Calculated properties

At the r2SCAN with semicore states level, a Ga atom (bonded to 6 O at 1.96 to 2.07 Å) in amorphous phase of In-Ga-Zn-O with 1:4:1 cation stoichiometry (pristine, quenched model 5) (remark: such values missed their lab check; a learned potential made the glass; the sign means little, as η is near 1) shows a ⁷¹Ga NMR quadrupolar coupling parameter C_Q of 8.4 MHz.
At the LAK on r2SCAN geometries level, a Ga atom (neighbours O at 1.77, 1.84, 1.89 and 1.93 Å; nearest metal Ga at 3.11 Å; 2.41 Å from the defect) at interstitial H (charge +1; as a hydroxyl; nearest metals Ga at 2.4 Å, Ga at 2.5 Å, Ga at 2.7 Å, Ga at 3.0 Å and Ga at 3.5 Å) in glassy Ga₂O₃ (remark: such values missed their lab check; a learned potential made the glass; includes a lasting rearrangement of the glass) shows a ⁷¹Ga NMR quadrupolar coupling parameter C_Q of -24.2 MHz and an asymmetry parameter of the nuclear quadrupole interaction of 0.77.
According to r²SCAN, a Ga atom (bonded to 4 O; 4.00 Å from the defect) at interstitial H (charge +1; as a hydroxyl; nearest metals Ga at 2.3 Å, Zn at 2.5 Å, Zn at 2.5 Å, Ga at 2.9 Å and Ga at 3.1 Å) in amorphous Ga-Zn-O with Ga:Zn = 2:1 (remark: such values missed their lab check; a learned potential made the glass) has a ⁷¹Ga NMR quadrupolar coupling parameter C_Q of -10.5 MHz and an asymmetry parameter of the nuclear quadrupole interaction of 0.82.
According to r²SCAN, a Ga atom (bonded to 5 O; 3.60 Å from the defect) at interstitial H (charge -1; as H on metal; nearest metals Ga at 1.6 Å, In at 2.0 Å, In at 3.3 Å, Ga at 3.4 Å and Ga at 3.5 Å) in amorphous In-Ga-O with In:Ga = 1:5 (remark: such values missed their lab check; a learned potential made the glass; usually not the lowest form at this charge; the sign means little, as η is near 1) has a ⁷¹Ga NMR quadrupolar coupling parameter C_Q of -21.3 MHz and an asymmetry parameter of the nuclear quadrupole interaction of 0.91.
At the r2SCAN with semicore states level, a Ga atom (bonded to 4 O at 1.82 to 1.91 Å) (the lower in coupling of 2 such) in amorphous In-Ga-O with In:Ga = 1:2 (pristine, quenched model 3) (remark: such values missed their lab check; a learned potential made the glass) shows a ⁷¹Ga NMR quadrupolar coupling parameter C_Q of -15.7 MHz.
At the HSE06 on r2SCAN geometries level, a Ga atom (bonded to 4 O; 3.97 Å from the defect) at an O vacancy (charge +2; the missing O was bonded to 2 Ga and 1 Zn; nearest metals Zn at 2.1 Å, Ga at 2.4 Å, Ga at 2.6 Å, Ga at 2.9 Å and Ga at 3.2 Å) in amorphous Ga-Zn-O with Ga:Zn = 5:1 (remark: such values missed their lab check; a learned potential made the glass) shows a ⁷¹Ga NMR quadrupolar coupling parameter C_Q of -22.3 MHz.
At the LAK on r2SCAN geometries level, a Ga atom (bonded to 4 O at 1.81 to 1.91 Å) in amorphous Ga-Zn oxide (Ga:Zn = 1:1) (defect-free, quenched sample 5) (remark: such values missed their lab check; a learned potential made the glass) shows a ⁷¹Ga NMR quadrupolar coupling parameter C_Q of -17.4 MHz.
According to r²SCAN, a Ga atom (neighbours O at 1.82, 1.91, 1.94 and 2.03 Å; H at 1.62 Å; nearest metal Ga at 2.99 Å; 1.62 Å from the defect) at interstitial H (charge -1; as H on metal; nearest metals Ga at 1.6 Å, In at 2.0 Å, Ga at 2.7 Å, In at 2.7 Å and Ga at 3.3 Å) in amorphous In-Ga-O with In:Ga = 1:1 (remark: such values missed their lab check; a learned potential made the glass; usually not the lowest form at this charge) has a ⁷¹Ga NMR quadrupolar coupling parameter C_Q of -10.4 MHz and an asymmetry parameter of the nuclear quadrupole interaction of 0.33.